First-principles data

HSE06 run on YMgTlCl6 (P312, no. 149) finished: wavenumber of the lowest-lying optical phonon at the Brillouin zone centre (negative if imaginary) = 34.71 cm⁻¹
r2SCAN run on CsKS (P42/mmc), on the lattice of CsRbS finished: wavenumber of the lowest-lying optical phonon at the Brillouin zone centre (negative if imaginary) = 40.41 cm⁻¹
r2SCAN+D3(BJ) run on SnCaSe3 (Pnma, no. 62) finished: wavenumber of the lowest-lying optical phonon at the Brillouin zone centre (negative if imaginary) = -44.87 cm⁻¹
HISS run on Cs2GeCl5Br (I4mm, no. 107), +1.6% uniaxial strain along [110], other dimensions held finished: wavenumber of the lowest-lying optical phonon at the Brillouin zone centre (negative if imaginary) = 39.32 cm⁻¹
MACE-MPA-0 (machine-learned potential) run on Al2TiSr3O9 (P-3m1, no. 164) finished: wavenumber of the lowest-lying optical phonon at the Brillouin zone centre (negative if imaginary) = 107.2 cm⁻¹
BLYP run on hcp Au (P63/mmc) finished: wavenumber of the lowest-lying optical phonon at the Brillouin zone centre (negative if imaginary) = 17.84 cm⁻¹
PBEsol run on MgZnO2 (P4/nmm), +1.5% uniaxial strain along [100] finished: wavenumber of the lowest-lying optical phonon at the Brillouin zone centre (negative if imaginary) = 121.0 cm⁻¹, lattice thermal conductivity (κ_xx + κ_yy + κ_zz)/3 at 300 K = 12.56 W/m·K, κ_L perpendicular to c at 300 K = 13.81 W/m·K, lattice contribution to the c-axis thermal conductivity at 300 K = 10.07 W/m·K, mean phonon thermal conductivity κ_ph at 300 K, excluding phonon-isotope scattering = 12.74 W/m·K
r2SCAN run on Zn2Cd2STe3 (Pm, no. 6), on the lattice of Hg2Zn2STe3 finished: wavenumber of the lowest-lying optical phonon at the Brillouin zone centre (negative if imaginary) = 25.36 cm⁻¹
PET-OMat-S (machine-learned potential) run on Cu2ZnGeTe4 (I-4) finished: wavenumber of the lowest-lying optical phonon at the Brillouin zone centre (negative if imaginary) = 53.34 cm⁻¹
PET-OMat-S+D3(BJ) (machine-learned potential) run on GaInSe2Te (Cm, no. 8), -0.75% biaxial strain in the (001) plane finished: wavenumber of the lowest-lying optical phonon at the Brillouin zone centre (negative if imaginary) = 12.89 cm⁻¹
PET-MAD-S 1.6 (machine-learned potential) run on Zr2CTe (P6_3/mmc, no. 194) finished: wavenumber of the lowest-lying optical phonon at the Brillouin zone centre (negative if imaginary) = 84.04 cm⁻¹
PBEsol run on ZnNiSrGe2 (I4mm, no. 107) finished: wavenumber of the lowest-lying optical phonon at the Brillouin zone centre (negative if imaginary) = 80.18 cm⁻¹, ρ_ph(300 K) in the ab plane = 21.18 micro-ohm cm, e-ph resistivity at 300 K (I ∥ c) = 27.64 micro-ohm cm, e-ph coupling constant = 0.539, 300 K electron mean free path = 6.173 nm